r²SCAN gives orthorhombic Pd₄PtIn (space group Cmmm, #65) a CIE 1976 lightness of 83, a CIE 1976 a* coordinate of 1, a CIELAB b* of 4 and a chroma (C*ab) of 4.
HSE gives AgSbSCl2 (space group Cmcm) a computed smallest valence-to-conduction band separation at the same k-point of 1.71 eV, a computed SOC-corrected band gap of 1.66 eV and a computed direct band gap with SOC of 1.66 eV.